Calculated properties

| compound | space group | system | functional | substitution energy [eV] |
|---|---|---|---|---|
| HfSnO4 (hafnium tin oxide) | Cmmm | Sb(Hf) defect, 1 in 4 | MACE-MPA-0 (machine-learned potential) | 6.52 |